First-principles data

crystal, space group, case, theory, remark, ΔE_sub [eV]
skutterudite IrAs3, -, "iridium-site osmium, substituted fraction x = 1/8", BLYP, doubtful: it includes the strain energy of another functional's geometry, 1.22
PdTe4, No. 53, "tellurium-site selenium (4-fold site), substituted fraction x = 1/32", HSE06+D3(BJ), doubtful: it includes the strain energy of another functional's geometry, 0.20
IrGe4, No. 152, "iridium-site platinum, substituted fraction x = 1/6", PET-OMAD-S (machine-learned potential), -, 0.07
PtPd5As, No. 123, "arsenic-site gallium, substituted fraction x = 1/4", SOGGA, doubtful: it includes the strain energy of another functional's geometry, -0.10
chalcopyrite CdGeAs2, -, "cadmium-site tellurium, substituted fraction x = 1/8", AM05, doubtful: it includes the strain energy of another functional's geometry, 1.71
β-GaSe, -, "selenium-site carbon, substituted fraction x = 1/16", vdW-DF, doubtful: it includes the strain energy of another functional's geometry, 4.01
wurtzite InAs, P63mc, "Ag substituting for In, 1 in 18", r2SCAN meta-GGA, doubtful, 2.18
hexagonal perovskite Ba5Ta4O15, -, "oxygen-site sulfur (site 1 of 3), substituted fraction x = 1/15", DFT (PBEsol), -, 3.71
BaPt2Zn4, No. 136, "platinum-site gold, substituted fraction x = 1/8", OFR2, doubtful: it includes the strain energy of another functional's geometry, 0.59
Ta2Co2Al, P4/mbm, "Ga substituting for Al, 1 in 6", SevenNet-l3i5 (machine-learned potential), doubtful: it relaxed to a cell whose proportions differ from the given one's by over 8%, 0.33
La2Pd3IrSn4, C222, "Ni substituting for Pd (4-fold site), 1 in 9", HSE06 hybrid DFT, -, 0.86
Pt2Si, P31m, "Zn substituting for Pt (11-fold site), 1 in 18", DFT (PBEsol), -, 0.30